Calculated properties

With PW91, we obtain for cubic Ta-In compound Ta3In5 (space group #229) (remark: doubtful: it includes the strain energy of another functional's geometry) a ΔH_mix from the Im-3m end members Ta and In of 474.4 meV atom⁻¹.